Simulation summary

| crystal | case | method | remark | binding energy per atom relative to isolated adatoms (positive = bound) [eV] | energy required to detach a single atom from the cluster onto the bare surface as an isolated adatom [eV] |
|---|---|---|---|---|---|
| a 2-atom Mg cluster on bare β-Si3N4(0001) | lowest form found, unreacted with the surface | r2SCAN+rVV10 | this method missed its lab check; the intact adatom is only metastable; the surface is metastable, as it has a lower form | -0.12 | -0.23 |